First-principles data

cubic AlZnCuAu (F4̄3m)
functional: HSE06
bulk modulus: 125 GPa

Cd4Cu4As3P (I4mm)
functional: r2SCAN
bulk modulus: 87 GPa